## Fe5PtPdNi3 (Amm2), (010) surface, 3.6 Å film
EAM (force field) results
surface energy γ: 1.96 J m-2

## tetragonal intermetallic Au₈Cu (I4/mmm), (001) slab, 7.9 Å thick film
EAM (force field) results
surface energy γ: 1.30 J m-2

## hexagonal intermetallic WNi₃ (P6₃/mmc), (10-10) slab, 8.7 Å thick film
MACE-MPA-0 (machine-learned potential) results
surface energy γ: 2.17 J m-2

## MoNi2Si2 (P4/mbm), (100) surface, 13.4 Å film
r²SCAN results
surface energy γ: 2.38 J m-2

## orthorhombic intermetallic Nb₃W₃Mo₂ (Immm), (100) slab, 9.0 Å thick film
HSE12 results
remark: doubtful: it includes the strain energy of another functional's geometry
surface energy γ: 3.19 J m-2

## tetragonal intermetallic Sc₄ZrZn (P4/mmm), (110) slab, 6.8 Å thick film
vdW-DF-C09 results
remark: doubtful: it includes the strain energy of another functional's geometry
surface energy γ: 1.59 J m-2

## orthorhombic Ag₃SF₂ (Immm), (010) slab, 9.8 Å thick film
r²SCAN results
surface energy γ: 0.40 J m-2

## tetragonal intermetallic BaPtGa (P4/nmm), (100) slab, 4.6 Å thick film
r²SCAN results
surface energy γ: 0.53 J m-2

## trigonal barium zinc oxysulfide (P3m1), (11-20) slab, 6.0 Å thick film
GGA-PBEsol results
surface energy γ: 0.51 J m-2

## monoclinic Ga₂SSe₂ (Cm), (010) slab, 7.5 Å thick film
GGA-PBEsol results
surface energy γ: 0.40 J m-2

## orthorhombic Nb₃N (niobium nitride) (Pnma), (100) slab, 13.7 Å thick film
r²SCAN results
surface energy γ: 2.43 J m-2

## rhombohedral intermetallic La₄InGa₂ (R-3m), (10-11) slab, 4.5 Å thick film
r²SCAN+SOC results
surface energy γ: 0.83 J m-2

## Zn7Al (I4/mmm), (100) surface, 5.8 Å film
r²SCAN results
surface energy γ: 1.03 J m-2

## rhombohedral Hf₂GaC (hafnium gallium carbide) (R-3m), (11-20) slab, 8.1 Å thick film
r²SCAN results
surface energy γ: 2.52 J m-2

## La4Ag2O (I4/mmm), (001) surface, 15.1 Å film
r²SCAN+D4 results
surface energy γ: 0.82 J m-2

## Ta2Al (I4/mcm), (101) surface, 13.9 Å film
EAM (force field) results
surface energy γ: 1.50 J m-2

## monoclinic Rb₂CdZn₂S₄ (rubidium cadmium zinc sulfide) (C2/m), (010) slab, 7.7 Å thick film
r²SCAN results
surface energy γ: 0.53 J m-2

## monoclinic intermetallic V₅Ru₂ (C2/m), (100) slab, 13.9 Å thick film
optB88-vdW results
remark: doubtful: it includes the strain energy of another functional's geometry
surface energy γ: 3.27 J m-2

## tetragonal HfTiGe (hafnium titanium germanide) (I4/mmm), (001) slab, 14.7 Å thick film
r²SCAN results
surface energy γ: 1.86 J m-2

## trigonal Hg₂Cd₂SSe₃ (P3m1), (11-20) slab, 6.4 Å thick film
MACE-MPA-0 (machine-learned potential) results
surface energy γ: 0.19 J m-2

## rhombohedral HgZnO₂ (mercury zinc oxide) (R-3m), (11-20) slab, 9.6 Å thick film
r²SCAN results
surface energy γ: 0.52 J m-2

## trigonal Hf₆In₂N (hafnium indium nitride) (P-3m1), (0001) slab, 20.4 Å thick film
r²SCAN results
surface energy γ: 1.87 J m-2

## orthorhombic intermetallic V₃Al (Cmmm), (010) slab, 8.5 Å thick film
r²SCAN results
surface energy γ: 2.07 J m-2

## monoclinic Si₅CGe₄ (Cm), (010) slab, 3.7 Å thick film
GGA-PBEsol results
surface energy γ: 0.97 J m-2

## monoclinic CsSnSb (cesium tin antimonide) (C2/m), (010) slab, 8.9 Å thick film
HISS results
remark: doubtful: it includes the strain energy of another functional's geometry
surface energy γ: 0.28 J m-2

## tetragonal intermetallic In₈Al (I4/mmm), (100) slab, 10.1 Å thick film
HISS results
remark: doubtful: it includes the strain energy of another functional's geometry
surface energy γ: 0.41 J m-2

## KIn2ClBr2 (I4/mmm), (110) surface, 12.9 Å film
r²SCAN results
surface energy γ: 0.03 J m-2

## monoclinic intermetallic Sr₄Sn₂Bi₅ (P2/m), (100) slab, 16.0 Å thick film
HSE results
remark: doubtful: it includes the strain energy of another functional's geometry
surface energy γ: 0.53 J m-2

## monoclinic intermetallic PdAuBi₄ (P2₁/c), (010) slab, 3.4 Å thick film
GGA-PBEsol results
surface energy γ: 0.57 J m-2

## tetragonal intermetallic Y₅PtAu₄ (P4/mmm), (101) slab, 6.9 Å thick film
r²SCAN results
surface energy γ: 1.25 J m-2

## HfCoSi (Pnma), (010) surface, 9.5 Å film
vdW-DF2 results
surface energy γ: 2.02 J m-2

## Lu2O3 (R-3c), (0001) surface, 9.8 Å film
GGA-PBEsol results
surface energy γ: 1.68 J m-2